First-principles data

compound, space group, method, result
ordered HgSe0.6Te0.4, R3m, PET-OMAD-S (machine-learned potential), average volume per atom 31.1 A^3/atom
Ag2Ca2SrZn, C2/m, PBEsol, longitudinal wave speed cL in a polycrystal 3.448 km s⁻¹; shear sound speed (polycrystalline) 1.808 km s⁻¹; Debye temperature (elastic) 204.8 K
ordered AgAlSe0.5S1.5, C2, LDA, CBM effective mass 0.18 m0
IrRh2Sb, I4/mmm, LDA, density of states N(E) averaged over approximately EF ± 0.2 eV 1.354 states/eV per atom; average vF 2.436 10⁵ m/s